First-principles data

Within r2SCAN on r2SCAN+rVV10 geometries, a surface O atom (bonded to H and 2 Al, and to Hf of the adsorbate; donating 2 H bonds to O; level with the adsorbate-free surface's top heavy atom; one of 3 alike) beside intact adsorbed Hf(OMe)4 on hydroxylated (0001) surface of α-Al₂O₃ with a bridging OH density of 15.3 nm⁻² (adsorbed at a surface density of 0.73 × 10¹⁴ per cm²) is found to have a ground-state QTAIM charge of O of -1.50 e, a Bader charge of O with the core hole (hole charge included) of -0.92 e and an initial-state O 1s CLS range over like atoms (max − min) of 0.33 eV.

Interstitial N next to interstitial O in 4H-SiC in P63mc (4H polytype, charge -1, on the C site with 4 Si at 1.88 to 1.90 Å, atom: O with 1 C at 1.44 Å and 3 Si at 1.84 to 2.00 Å, part of the defect) was studied in r²SCAN, where its O Bader charge q (ground state) equals -1.46 e.

Within r²SCAN, interstitial F next to interstitial H in monoclinic ZrO2 in P21/c (charge 0, atom: O with 1 H at 0.97 Å, 3 Zr at 2.21 to 2.37 Å, 1 F at 2.27 Å and 2 O at 2.51 to 2.69 Å, 1.0 Å from the defect) is found to have an O Bader charge q (ground state) of -1.34 e and a Δq_Bader(O) relative to the pristine bulk of -0.04 e.

Sn replacing Ga complexed with an O vacancy (SnGa–VO) in indium gallium zinc oxide InGaZnO₄ in #10 (row-ordered Ga/Zn, charge state +1, at the O site coordinated by 2 Ga (1.88–2.15 Å) and 2 Zn (1.97 Å)) was studied in r²SCAN, where its QTAIM charge of a single O atom 2.3 Å away from the defect centre equals -1.30 e, its q_Bader(Zn) averaged over 2 atoms 2.4 Å from the defect center equals 1.19 e, its QTAIM charge of a single O atom 2.5 Å away from the defect centre equals -1.30 e, its q_Bader(O) averaged over 2 atoms 2.6 Å from the defect center equals -1.29 e, its QTAIM charge of a single Ga atom 2.7 Å away from the defect centre equals 1.87 e and its q_Bader(O) averaged over 2 atoms 3.0 Å from the defect center equals -1.29 e.